Computed values

Crystal & Space group & System & Method & Remark & Result \\
\hline
As4Ga5InSb2 & P3m1 & neutral As_Ga (site 2 of 5), calculated in a cell of 36 atoms & r2SCAN & doubtful & total spin moment per cell 0.250 Bohr magnetons; largest on-site spin moment 0.062 Bohr magnetons \\
ordered TlCl0.6Br0.4(010) slab & C2/m & t_film = 4.4 Å & HSE06 & - & calculated E_g^dir 4.346 eV \\